amorphous germanium-tellurium-selenium (43 at.% Ge, 21 at.% Te and 36 at.% Se)
functional: r2SCAN+rVV10
remark: a learned potential made the glass; this method failed its lab check; its conductivities tend to be low
Allen-Feldman thermal conductivity at 300 K: 0.166 W/(m K)
thermal diffusivity at 300 K: 0.122 mm²/s

a-Sn₂₄.₂W₄.₈In₃.₂O₆₇.₇
functional: r2SCAN+rVV10
remark: a learned potential made the glass; this method failed its lab check; its conductivities tend to be low
Allen-Feldman thermal conductivity at 300 K: 0.747 W/(m K)
thermal diffusivity at 300 K: 0.311 mm²/s